compound, system, theory, remark, "σ of the vertical level E − E_V over sites, q = +1 → 0 [eV]", "σ of the vertical level E − E_V over sites, q = 0 → +1 [eV]"
InGaZnO₄ glass, substitutional Ni on the Zn site, HSE06, this method missed its lab check; a learned potential made the glass, 0.43, 0.21